{"compound": "amorphous Si3N4 with 4.3 NH2 and 4.3 NH per nm²", "system": "reaction N-H* + AlMe2(OiPr) → N-AlMe2* + iPrOH (AlMe2(OiPr) = isopropoxodimethylaluminium), 1.16 nm² cell, gas at 10 Pa", "method": "transition-state theory on r2SCAN+rVV10", "remark": "this method missed its lab check on sticking probabilities; a lower path may exist; its edge-sharing tetrahedra may be unusually reactive; one patch of a glass that a learned potential made; the slab has a lower form", "Arrhenius activation energy Ea with the adsorbed state as initial state, T = 250 °C [eV]": 0.54, "log10 of the forward prefactor in s⁻¹ at 250 °C, with the adsorbed state as the initial state": 12.5, "log10 of the first-order rate constant for reaction of the adsorbed species, in s⁻¹, at 250 °C": 7.3, "log kb (base 10, backward reaction, s⁻¹) at 250 °C": 10.4, "base-10 logarithm of the reactive sticking coefficient, 250 °C": 0.0}
{"compound": "a-HfO2 with an OH site density of 6.7 sites/nm²", "system": "reaction [C2H5S]* + Hf(NMe2)4 → NMe2* + [C2H5S]Hf(NMe2)3 (Hf(NMe2)4 = tetrakis(dimethylamido)hafnium) at a full inhibitor layer of ethanethiol (bound by EtSH + OH* → C2H5S* + H2O; 3.3 per nm²), 1.19 nm² supercell, gas pressure 10 Pa", "method": "transition-state theory on rev-vdW-DF2//r2SCAN+rVV10", "remark": "not checked against measurements; from a constrained structure, not a true saddle; one patch of a glass that a learned potential made; the products lie above the transition state; with estimated vibrations", "Arrhenius activation energy Ea with the adsorbed state as initial state, T = 250 °C [eV]": 0.78, "log10 of the first-order rate constant for reaction of the adsorbed species, in s⁻¹, at 250 °C": 5.6, "base-10 logarithm of the reactive sticking coefficient, 250 °C": -14.5}
{"compound": "bare Ru(0001) surface", "system": "reaction Ru(tmm)(CO)3 → C7H5O3Ru* + H* (by C-H scission; Ru(tmm)(CO)3 = tricarbonyl(trimethylenemethane)ruthenium) at a full inhibitor layer of pivalic acid (bound by tBuCOOH → C5H9O2* + ½ H2; 3.8 per nm²), 1.57 nm² supercell, gas pressure 10 Pa", "method": "transition-state theory on optB88-vdW//r2SCAN+rVV10", "remark": "not checked against measurements; from a constrained structure, not a true saddle; the inhibitors move aside, over an unknown barrier; the top may be a constrained point on the way into the layer; with estimated vibrations", "Arrhenius activation energy Ea with the adsorbed state as initial state, T = 250 °C [eV]": 1.96, "log10 of the first-order rate constant for reaction of the adsorbed species, in s⁻¹, at 250 °C": -6.8, "log kb (base 10, backward reaction, s⁻¹) at 250 °C": 2.6, "base-10 logarithm of the reactive sticking coefficient, 250 °C": -18.0}
{"compound": "bare W(110) surface", "system": "reaction Mo(NtBu)2(NMe2)2 → Mo(NtBu)2(NMe2)* + NMe2* (Mo(NtBu)2(NMe2)2 = bis(tert-butylimido)bis(dimethylamido)molybdenum) at a full inhibitor layer of acetic acid (bound by AcOH → C2H3O2* + ½ H2; 7.4 per nm²), less one molecule per cell,, 1.48 nm² supercell, gas pressure 10 Pa", "method": "transition-state theory on optB88-vdW//r2SCAN+rVV10", "remark": "not checked against measurements; from a constrained structure, not a true saddle; the inhibitors move aside, over an unknown barrier; with estimated vibrations", "Arrhenius activation energy Ea with the adsorbed state as initial state, T = 250 °C [eV]": 4.66, "log10 of the first-order rate constant for reaction of the adsorbed species, in s⁻¹, at 250 °C": -35.7, "base-10 logarithm of the reactive sticking coefficient, 250 °C": -48.6}
{"compound": "bare Cu(111) surface", "system": "reaction Mo(NtBu)2(NMe2)2 → C12H29MoN4* + H* (by C-H scission; Mo(NtBu)2(NMe2)2 = bis(tert-butylimido)bis(dimethylamido)molybdenum), 1.48 nm² supercell, gas pressure 10 Pa", "method": "transition-state theory on optB88-vdW//r2SCAN+rVV10", "remark": "r2SCAN+rVV10 missed its lab check on sticking probabilities; with estimated vibrations", "Arrhenius activation energy Ea with the adsorbed state as initial state, T = 250 °C [eV]": 1.02, "log10 of the first-order rate constant for reaction of the adsorbed species, in s⁻¹, at 250 °C": 3.9, "log kb (base 10, backward reaction, s⁻¹) at 250 °C": 7.6, "base-10 logarithm of the reactive sticking coefficient, 250 °C": -5.6}
{"compound": "a-SiO2 with an OH site density of 4.1 sites/nm²", "system": "reaction O-H* + HfI4 → O-HfI3* + HI at a full inhibitor layer of (dimethylamino)trimethylsilane (bound by SiMe3(NMe2) + H* → SiC3H9* + C2H7N; 2.8 per nm²), 1.45 nm² supercell, gas pressure 10 Pa", "method": "transition-state theory on r2SCAN+rVV10", "remark": "not checked against measurements; an unconfirmed saddle; one patch of a glass that a learned potential made; the slab has a lower form; with estimated vibrations", "Arrhenius activation energy Ea with the adsorbed state as initial state, T = 250 °C [eV]": 1.83, "log10 of the forward prefactor in s⁻¹ at 250 °C, with the adsorbed state as the initial state": 13.0, "log10 of the first-order rate constant for reaction of the adsorbed species, in s⁻¹, at 250 °C": -4.7, "log kb (base 10, backward reaction, s⁻¹) at 250 °C": 9.5, "base-10 logarithm of the reactive sticking coefficient, 250 °C": -19.3}
{"compound": "amorphous Si2N2O (1.7 NH2/nm², 3.4 OH/nm², 3.4 NH/nm²)", "system": "reaction NH2* + aniline → NHPh* + NH3, 1.18 nm² supercell, gas pressure 10 Pa", "method": "transition-state theory on ωB97M-V//r2SCAN+rVV10", "remark": "r2SCAN+rVV10 missed its lab check on sticking probabilities; a lower path may exist; its edge-sharing tetrahedra may be unusually reactive; one patch of a glass that a learned potential made; the slab has a lower form", "Arrhenius activation energy Ea with the adsorbed state as initial state, T = 250 °C [eV]": 1.57, "log10 of the first-order rate constant for reaction of the adsorbed species, in s⁻¹, at 250 °C": -3.8, "log kb (base 10, backward reaction, s⁻¹) at 250 °C": -2.9, "base-10 logarithm of the reactive sticking coefficient, 250 °C": -13.9}
{"compound": "bare Mo(110) surface", "system": "reaction BuCN → C5H8N* + H* (by C-H scission; BuCN = pentanenitrile), 1.12 nm² supercell, gas pressure 10 Pa", "method": "transition-state theory on optB88-vdW//r2SCAN+rVV10", "remark": "r2SCAN+rVV10 missed its lab check on sticking probabilities", "Arrhenius activation energy Ea with the adsorbed state as initial state, T = 250 °C [eV]": 0.71, "log10 of the first-order rate constant for reaction of the adsorbed species, in s⁻¹, at 250 °C": 5.4, "log kb (base 10, backward reaction, s⁻¹) at 250 °C": 5.9, "base-10 logarithm of the reactive sticking coefficient, 250 °C": 0.0}
{"compound": "a-Al2O3 with an OH site density of 7.2 sites/nm²", "system": "reaction OH* + PhCOOH → C7H5O2* + H2O (PhCOOH = benzoic acid), 1.11 nm² supercell, gas pressure 10 Pa", "method": "transition-state theory on optB88-vdW//r2SCAN+rVV10", "remark": "r2SCAN+rVV10 missed its lab check on sticking probabilities; a lower path may exist; an unconfirmed saddle; includes a surface proton's move; one patch of a glass that a learned potential made; the slab has a lower form; with estimated vibrations", "Arrhenius activation energy Ea with the adsorbed state as initial state, T = 250 °C [eV]": 0.44, "log10 of the first-order rate constant for reaction of the adsorbed species, in s⁻¹, at 250 °C": 9.3}
{"compound": "hydroxylated monoclinic ZrO2(-111), with 4.5 bridging OH per nm²", "system": "reaction O-H* + MoCl5 → O-MoCl4* + HCl at a full inhibitor layer of acetylacetone (enol) (bound by Hacac + OH* → C5H7O2* + H2O; 3.0 per nm²), less one molecule per cell,, 1.33 nm² cell, gas at 10 Pa", "method": "transition-state theory on optB88-vdW//r2SCAN+rVV10", "remark": "not checked against measurements; from a constrained structure, not a true saddle; the reference layer relaxed to a lower form; the top may be a constrained point on the way into the layer; with estimated vibrations", "Arrhenius activation energy Ea with the adsorbed state as initial state, T = 400 °C [eV]": 0.51, "log10 of the first-order rate constant for reaction of the adsorbed species, in s⁻¹, at 400 °C": 7.4, "log kb (base 10, backward reaction, s⁻¹) at 400 °C": 4.7, "base-10 logarithm of the reactive sticking coefficient, 400 °C": -3.3}
{"compound": "a-TiO2 with an OH site density of 4.1 sites/nm²", "system": "reaction O-H* + TiCl4 → O-TiCl3* + HCl at a full inhibitor layer of aniline (bound by aniline + OH* → C6H6N* + H2O; 2.7 per nm²), less one molecule per cell,, 1.46 nm² supercell, gas pressure 10 Pa", "method": "transition-state theory on HSE06-D3(BJ)//r2SCAN+rVV10", "remark": "not checked against measurements; one patch of a glass that a learned potential made; with estimated vibrations", "Arrhenius activation energy Ea with the adsorbed state as initial state, T = 250 °C [eV]": 1.13, "log10 of the first-order rate constant for reaction of the adsorbed species, in s⁻¹, at 250 °C": 2.2, "log kb (base 10, backward reaction, s⁻¹) at 250 °C": 11.1, "activation energy from the local Arrhenius slope for gaseous product desorption at 250 °C [eV]": 0.31, "log10 of the desorption rate constant of the gaseous product in s⁻¹ at 250 °C": 12.3, "base-10 logarithm of the reactive sticking coefficient, 250 °C": 0.0}
{"compound": "TiN(100) (clean surface)", "system": "reaction MoCl5 → MoCl4* + Cl* at a full inhibitor layer of 1-hexyne (bound by BuCCH → C6H9* + ½ H2; 5.6 per nm²), 1.78 nm² supercell, gas pressure 10 Pa", "method": "transition-state theory on rev-vdW-DF2//r2SCAN+rVV10", "remark": "not checked against measurements; from a constrained structure, not a true saddle; the adsorbed precursor is ionized, so this holds only at about one per cell; the inhibitors move aside, over an unknown barrier; the rate leaves out the wait in a deeper state, so may be far too fast; the top may be a constrained point on the way into the layer; with estimated vibrations", "Arrhenius activation energy Ea with the adsorbed state as initial state, T = 400 °C [eV]": 1.25, "log10 of the first-order rate constant for reaction of the adsorbed species, in s⁻¹, at 400 °C": 2.8}
{"compound": "amorphous MoO3 with 4.1 OH per nm² (a model of molybdenum's native oxide)", "system": "reaction O-H* + Hf(NMe2)4 → O-Hf(NMe2)3* + HNMe2 (Hf(NMe2)4 = tetrakis(dimethylamido)hafnium) at a full inhibitor layer of aniline (bound by aniline + OH* → C6H6N* + H2O; 2.7 per nm²), less one molecule per cell,, 1.46 nm² cell, gas at 10 Pa", "method": "transition-state theory on rev-vdW-DF2//r2SCAN+rVV10", "remark": "not checked against measurements; from a constrained structure, not a true saddle; one patch of a glass that a learned potential made; the true top may be higher; with estimated vibrations", "Arrhenius activation energy Ea with the adsorbed state as initial state, T = 250 °C [eV]": 0.39, "log10 of the first-order rate constant for reaction of the adsorbed species, in s⁻¹, at 250 °C": 9.3, "log kb (base 10, backward reaction, s⁻¹) at 250 °C": -0.4, "base-10 logarithm of the reactive sticking coefficient, 250 °C": 0.0}
{"compound": "a-Ta2O5 with an OH site density of 4.7 sites/nm²", "system": "reaction O-H* + Ru(tmm)(CO)3 → O-Ru(CO)3(tmm·H)* (Ru(tmm)(CO)3 = tricarbonyl(trimethylenemethane)ruthenium) at a full inhibitor layer of aniline (bound by aniline + OH* → C6H6N* + H2O; 3.9 per nm²), less one molecule per cell,, 1.27 nm² supercell, gas pressure 10 Pa", "method": "transition-state theory on rev-vdW-DF2//r2SCAN+rVV10", "remark": "not checked against measurements; one patch of a glass that a learned potential made; the slab has a lower form; with estimated vibrations", "Arrhenius activation energy Ea with the adsorbed state as initial state, T = 250 °C [eV]": 1.10, "log10 of the first-order rate constant for reaction of the adsorbed species, in s⁻¹, at 250 °C": 1.7, "log kb (base 10, backward reaction, s⁻¹) at 250 °C": 4.1, "log10 of the forward rate per site in s⁻¹ at 250 °C, ignoring the reverse reaction": -8.0}